Calculated properties

Formula & Space group & Case & Functional & Mass-weighted displacement ΔQ between the charge states (+1/0) [amu^½ Å] & Largest displacement of an atom between the charge states (+1/0) [Å] \\
\hline
monoclinic hafnia & P2$_{1}$/c & substitutional rhenium impurity at the hafnium site (ReHf), μ$_{tot}$(q = +1) = 2 μB, μ$_{tot}$(q = 0) = 3 μB & HISS & 4.16 & 0.40 \\